DFT results

| Crystal | Case | Theory | Remark | Result |
|---|---|---|---|---|
| Sc,Mo-codoped polar orthorhombic ZrO2 (Pca2₁) with 6.25% Sc and 3.12% Mo on the cation sites | 0 GPa, Zr29Sc2MoO64 quasirandom supercell, single configuration | r2SCAN+rVV10 | - | mean atomic charge of Sc from Bader analysis 2.14 e; mean atomic charge of Zr from Bader analysis 2.69 e; mean atomic charge of Mo from Bader analysis 2.86 e; mean atomic charge of O from Bader analysis -1.33 e |
| fcc Au Σ9 (221)[1-10] symmetric tilt GB | - | RPBE | the same calculation in r2SCAN missed its lab check | GB energy 0.235 J/m^2 |
| formation of [Pb(NO3)(H2O)4]⁺ from [Pb(H2O)6]²⁺ and NO3⁻ with release of 2 H2O in aqueous solution | ligand, in any protonation state: nitrate | DLPNO-CCSD(T)/CBS//B3LYP-D4 plus ωB97M-V/SMD solvation with no outer waters | the same calculation in ωB97M-V/SMD missed its lab check; the method's mean absolute error on like measurements is 9.5 log units | log stability constant (log₁₀ K) at 25 °C 2.0 |
| sapphire (Al2O3) | arsenic substituting for aluminum, charge -2, atom: Al with 6 O at 1.85 to 2.23 Å, 2.7 Å from the defect | DFT-r2SCAN | - | Al Bader charge q (ground state) 2.47 e; Bader charge difference Δq of Al (defective minus pristine crystal) -0.04 e |